Calculated properties

PbBiPuO₆ in P3̄1c
functional: r²SCAN
magnetization M: 0.00 Bohr magnetons per atom